Computed values

We ran LDA on wurtzite GaN with Ca on 8.33% of the cation sites and Zr on 8.33% of the cation sites ((0001) film at 0% biaxial strain, one quasi-random Ga40Ca4Zr4N48 cell, lowest unconstrained path found for polarization reversal in 48 formula units) (remark: not checked against measurements) and found that its barrier height for polarization switching is 92.8 meV per formula unit.
When the S_O-Vac_O associate in monoclinic hafnium dioxide (P2_1/c, No. 14) (charge -1, spin 1/2, on the O site with 3 Hf at a mean 2.08 Å and the O site with 3 Hf at a mean 2.08 Å, about C1 symmetry, nucleus: Hf with 7 O at 2.05 to 2.24 Å, 3.38 Å from the atom with the most spin) is calculated with DD-PBE0 on HSE06 geometries (remark: hardly checked against measurements for such a metal; this charge is never the stable one; the orbital term is left out, and may be large; the isotropic part lacks core polarization), the ¹⁷⁷Hf Fermi contact hyperfine interaction is 15.0 MHz and the ¹⁷⁷Hf anisotropic hyperfine parameter b (A∥ = a + 2b) is 0.52 MHz.
When the Cd_Ga-In_Ga associate in wurtzite gallium mononitride (P6_3mc, No. 186) (q = 0, S = 1/2, approximate Cs symmetry) is calculated with DD-PBE0 on HSE06 geometries, the total cadmium spin population is 0.04 electrons, the total gallium spin population is -0.03 electrons, the total indium spin population is 0.00 electrons and the total nitrogen spin population is 0.98 electrons.
We ran HSE06 on an N dangling bond (backed by two Si and one Ga) with added H near the interface of Si3N4 on the polar faces of Al0.25Ga0.75N (1.4 Å into the amorphous Si3N4 from interface 1, the metal face, (0001), of Al0.25Ga0.75N against Si3N4) (remark: one site in one model; a lower structure may be missing; not checked against measurements) and found that its hydrogen binding energy referenced to the isolated atom (Fermi energy at the center of the Al0.25Ga0.75N bandgap, positive if favorable) is 3.74 eV and its E_bind(H) (isolated-atom reference, exothermic positive, E_F = E_CBM of Al0.25Ga0.75N) is 1.88 eV.